Computed values

Formula; Space group; Case; Functional; Remark; Result; measured
TlAs; F-43m; (110)-oriented surface, 9.0 Å thick film; DFT-r2SCAN; -; electron affinity 4.49 eV; -
ordered Zr0.5Ti0.5Si; Pmc21; (010)-oriented surface, 15.5 Å thick film; DFT (LDA); -; computed bandgap 0.00 eV; -
YSc2N3; I4/mmm; Pb_{Sc}, 1 in every 10 substituted; DFT-PBEsol; -; "unit cell dimension a 3.297 Å; unit-cell edge length c 13.91 Å; mean dopant–neighbour distance over the 6 closest atoms 2.473 Å; volumetric strain based on volume per atom 2.342 %"; -
θ-alumina; C2/m; (001)-oriented surface, 22.0 Å thick film; DFT-PBE; -; computed bandgap 2.84 eV; bulk Al2O3 (θ, C2/m): band gap = 7.4 eV
GeCrTe3; R-3; two-dimensional crystal, layer count 2; HSEsol; -; net spin moment 0.60 μ_B/atom; -
ordered NiGe0.5Si0.5; Pmc21; (010)-oriented surface, 16.9 Å thick film; DFT-PBE; -; WF 4.46 eV; -
calcite lutetium borate; -; -; LAK; -; "computed largest eigenvalue gap in the neighborhood of the Fermi level 5.766 eV; computed gap between the highest occupied and lowest unoccupied levels 5.766 eV"; -
HfTi2VO8; Cm; -; PET-OMat-S+D3(BJ) (machine-learned potential); -; "transverse sound velocity vt of the polycrystalline aggregate 3.296 km/s; elastic Debye temperature θD 472.8 K"; -
α-zirconium monosilicide; -; -; PW91; doubtful: it includes the strain energy of another functional's geometry; formation energy per atom -0.92 eV/atom; formation enthalpy = -37 kcal/mol (FeB type, 298 K)
wurtzite gallium nitride; -; (10-10)-oriented surface, 11.2 Å thick film; PBE0@PBE; -; computed bandgap 3.30 eV; bulk GaN (wurtzite, P63mc): band gap = 3.4 eV (at Γ)
HgSiN2; P3m1; (11-20)-oriented surface, 7.8 Å thick film; DFT (LDA); doubtful: the cells may differ in a second way, such as a distortion that only some of them made, so their differences needn't come from the stated change; IP 5.59 eV; -
RuIr; P-6m2; -; PET-OMat-S (machine-learned potential); -; volume per atom 14.1 Å3/atom; -